Compound; Theory; Remark; Result
BaCu4S3(011) [Cmcm] deposited on RbLuS2(10-14) [R-3m]; r²SCAN+rVV10 with HSE06 band edges; -; "valence offset (film less substrate) 0.76 eV; conduction offset (film less substrate) -1.61 eV"
Bi(0001)/YF3(111) interface; r²SCAN+rVV10 with HSE06 band edges; -; electron barrier 4.10 eV
Im-3m W(110) on P63/mmc WS2(0001); r²SCAN+rVV10; this method failed a lab check: work of separation; work of separation 1.34 J/m²
interface of In0.625Al0.375As with In0.9375Ga0.0625P on In0.625Al0.375As(001); HSE06 + SOC; -; "electron barrier from the first layer into the second -0.040 eV; hole barrier from the first layer into the second 0.190 eV; calculated first layer's gap 1.133 eV; calculated second layer's gap 1.283 eV"
Tm on AlP(110); r²SCAN with HSE06 band edges; "this method failed a lab check: a barrier's change between two contacts on one III–V crystal; this method failed a lab check: a barrier's change between two nitrides or other such compounds on Si or Ge; 4f levels left out"; "electron barrier 0.34 eV; hole barrier 1.91 eV"
TaRu(101) [P4/mmm]/GaP(110) [F-43m] interface; r²SCAN+rVV10; -; "shortest distance across 2.41 Å; interface dipole 0.26 eV"
K(110)/PbWO4(101) interface; r²SCAN+rVV10; this method failed its lab check; "work of separation 0.66 J/m²; work of adhesion (at most twice the metal's surface energy) 0.26 J/m²; contact angle 0 degrees"
V2H/β-Ga2O3(100); DFT (r2SCAN); -; interface energy -1.17 J/m²
Fm-3m Ni(110) on R-3m RbDyO2(10-14); r²SCAN+rVV10; this method failed a lab check: work of separation; work of separation 1.70 J/m²
Pb/H-terminated diamond(100); DFT (r2SCAN); -; interface energy 0.69 J/m²
Ru5Si3(010) [Pbam]/As(0001) [R-3m] interface; r²SCAN+rVV10; -; "work of separation 2.01 J/m²; shortest distance across 2.35 Å; contact potential 0.28 eV"
I4/mmm Sr4P2O(001) on Pmn21 Ag3PS4(100); r²SCAN+rVV10 with HSE06 band edges; -; "valence offset (film less substrate) 1.71 eV; conduction offset (film less substrate) 1.32 eV"